DFT results

Crystal; Symmetry; System; Theory; Remark; Result
surface decomposition of WOI3* to WOI2* + I* on the Si termination of tetragonal-phase WSi2(112); -; -; rev-vdW-DF2; "this method missed its lab check; the surface itself rearranges"; intrinsic activation energy of the surface step, from the adsorbed reactant 0.00 eV
the gas-phase reaction HfCpCl3 + SiCl(OSiH3)3 → HfCl4 + Si(OSiH3)3(cyclo[CHCHCHCHCH]); -; "second reactant: a molecular model of a chloride; surface modeled: silica"; PW6B95-D3(BJ)//ωB97X-D3(BJ); not checked against measurements; enthalpy of reaction at 298 K 91.4 kJ mol⁻¹
OH adsorbed on GaN(0001), with OH on three in four of the top Ga atoms and H2O on the rest; -; coverage 0.95 per nm², reacted: OH2 (with H from the surface, unbound); rev-vdW-DF2//r²SCAN+rVV10; "not checked against measurements; the slab has an unscreened polarization field; the surface is metastable, as it has a lower form; other products may be lower"; reactive chemisorption energy, gas-phase reference (negative = exothermic) -0.98 eV
cleavage of the Ge–Ge bond in GeH(OH)2-GeH3 (Ge cluster model) by F⁻ in aqueous solution; -; microsolvated by 3 extra waters, 1 mol/L etchant, associative route; LC-ωPBE-D3(BJ)/SMD//B3LYP-D4; "this method missed its lab check; the change with temperature is unreliable; ωB97M-V's barriers for Ge and SiGe are far above those from measured etch rates"; log10 of the Eyring rate constant per bond (s⁻¹) at 80 °C and 1 M etchant -8.8
the Si vacancy on Si-terminated MnP-type IrSi(011); -; ideal cut, lowest-energy termination; DFT-PBEsol; "not checked against measurements; the perfect crystal would probably distort at 0 K; the crystal distorts easily, so it may depend on the cell; may not be converged with the cell's size"; effective formation energy at 300 °C relative to the stoichiometric bulk crystal 1.23 eV
C-doped polar orthorhombic HfO2 (Pca2₁) with C on 6.25% of cation sites; -; σ = 0, single SQS configuration, Hf30C2O64; DFT (LDA); not checked against measurements; ⟨ε_∞⟩ 5.00
Ru(0001), with a quarter layer of O in hcp hollows (2×2); -; "Al atom (in C3H9AlN; bonded to N, and to O and 2 Ru of the surface) of reacted AlH3(NMe3) (split into C3H11AlN (on O and Ru) and H (on Ru)), coverage 0.99 per nm²"; r²SCAN ΔSCF on r²SCAN+rVV10 geometries; "its lab check passed, but had no case like this; its calibration, in a metal, may not carry over; other products may be lower"; binding energy of the Al 2p3/2 photoemission line (zero at the Fermi level, calibrated using one measured line) 72.95 eV
adlayer of CoCp on Al/Co-terminated CoAl(110); -; periodic surface cell of 1.6 square nanometres; RPBE//rev-vdW-DF2; "not checked against measurements; may include the slab's own magnetism"; "average formation energy per adsorbate at a coverage of 2.5 nm⁻², relative to bulk Co and gas-phase CH4 and H2 6.17 eV; average formation energy per adsorbate at a coverage of 3.1 nm⁻², relative to bulk Co and gas-phase CH4 and H2 6.50 eV"
aqueous equilibrium HS⁻ ⇌ S²⁻ + H⁺; -; ligand, in any protonation state: sulfide; r²SCAN-D4/SMD//B3LYP-D4 with no outer waters and a literature proton hydration energy; "the same calculation in ωB97M-V/SMD missed its lab check; the method's mean absolute error on like measurements is 3.4 log units"; dissociation constant (pKa, 25 °C) 40.6
gas-phase reaction TaCl4 → TaCl3 + Cl; -; -; a collision-limit estimate on PBE0-D3(BJ); "not checked against measurements; a ground state's spin is unsure"; "log10(k∞,max/s⁻¹) at 200 °C -31.1; log10(k∞,max/s⁻¹) at 300 °C -22.9; log10(k∞,max/s⁻¹) at 400 °C -17.1"
surface decomposition of AlCl3F* to AlCl2F* + Cl* on the Al termination of Al3Ta(110); -; -; r²SCAN+rVV10//rev-vdW-DF2; this method puts whole depositions too far uphill; reaction energy for separately adsorbed reactants and products -0.09 eV
L12 TaRh3; Pm-3m; -; r²SCAN with spin–orbit coupling; not checked against measurements; ρλ at constant λ 10.1 ×10⁻¹⁶ Ω m²
SiF2N(CH3)2* → N(CH3)2* + SiF2* on Co/Si-terminated CoSi(100); -; -; harmonic transition-state theory on rev-vdW-DF2; this method missed its lab check on barriers; "base-10 logarithm of the forward reaction rate constant in s⁻¹ at 200 °C 4.5; base-10 logarithm of the forward reaction rate constant in s⁻¹ at 300 °C 6.1; base-10 logarithm of the forward reaction rate constant in s⁻¹ at 400 °C 7.2; common logarithm of the rate constant of the back reaction in s⁻¹ per site, at 300 °C and unit coverages 10.1"
sapphire (alumina); -; pair made of a C substitutional on Al and a Ca substitutional on Al, charge 0, C1 symmetry, local vibrational mode: the highest of 3, mainly a stretch of O-C; PBEsol at r²SCAN's lattice; its lab check passed, but had no case like this; ν_harm 1569 cm⁻¹
oxygen-vacancy–nitrogen complex near the interface of an amorphous Al2O3 film on amorphous In3GaZn2O8; -; in the amorphous In3GaZn2O8, 0.4 Å away from interface 1; hybrid DFT (HSE06); "one site in one model; this method missed its lab check"; A_iso(14N) of the atom with the highest spin population, q = 0 27.6 MHz
H-terminated Si(110) except at the reaction site; -; reaction Ge2H6(g) → GeH3* + GeH3* (dissociative adsorption) at two bonded surface atoms (bare Si and bare Si), 1.25 nm² simulation cell; RPBE//r²SCAN+rVV10; "r2SCAN+rVV10 missed its lab check on barriers; other bonds change too; the product isn't quite the equation's"; activation energy of the reverse reaction 0.81 eV